Computed values

crystal, space group, system, theory, remark, A_iso(²⁹Si) [MHz], axial component b of the ²⁹Si hyperfine tensor (A∥ = a + 2b) [MHz]
zinc-blende SiGe, F-43m, "Au on Si's site, an ordered alloy, charge 0, spin 1/2, about Cs symmetry, nucleus: Si with 4 Ge at 2.39 to 2.40 Å, 4.64 Å from the atom with the most spin, mean of 2 alike", r2SCAN on HSE06 geometries, "not the lowest state that a search found; the ground state is unsure; sensitive to the k-mesh; rough, as it's sensitive to the k-mesh; the isotropic part lacks core polarization", -17.0, -3.10
beta-Si3N4, P63/m, "Si(N)–Si(N) complex, charge -1, spin 1/2, on the N site with 3 Si at a mean 1.73 Å and the N site with 3 Si at a mean 1.73 Å, about C1 symmetry, nucleus: Si with 3 N at 1.73 Å and 1 Si at 2.19 Å, 3.81 Å from the atom with the most spin", r2SCAN on HSE06 geometries, this charge is never the stable one; the isotropic part lacks core polarization, -38.4, -1.84